DFT results

| formula | space group | system | functional | remark | result |
|---|---|---|---|---|---|
| CoPd3Si8 | Pm-3m | - | HSE06 hybrid DFT | - | lowest q = 0 optical phonon frequency ν_opt (minus sign if imaginary) 105.2 1/cm |
| BeHg3S4 | I-42m | biaxially strained by +1% in the (001) plane | HSE06 hybrid DFT | - | lowest q = 0 optical phonon frequency ν_opt (minus sign if imaginary) 35.00 1/cm |
| SrHfV2O8 | C2/m | - | r2SCAN meta-GGA | - | directionally averaged hole effective mass (harmonic mean) 2.259 m₀ |
| Zr3BN | R32 | - | SevenNet-0 (machine-learned potential) | without LO-TO splitting | highest optical phonon frequency at Γ 688 1/cm |
| Mn2InAl | P4/mmm | - | PET-OMat-S (machine-learned potential) | without LO-TO splitting | highest optical phonon frequency at Γ 301 1/cm |
| Pb3MgSe4 | P4/mmm | - | HISS | - | CBM effective mass 0.15 m₀ |
| MnCoNiMg | F-43m | - | HSE06 hybrid DFT | - | net spin moment 1.50 μ_B/atom |
| TaCuAl | P-62m | cell parameters taken from TaIrAl | r²SCAN+rVV10 | - | density of states within about 0.2 eV of the Fermi energy 0.694 states/eV per atom |